Computed values

With r2SCAN, we obtain for Ca2MgIrO6 in P21/c a SOC-corrected cohesive energy of 5.26 eV atom⁻¹. Calculations on MgHf(SO4)3 in R3c with r2SCAN yield a SOC-corrected cohesive energy of 5.08 eV atom⁻¹.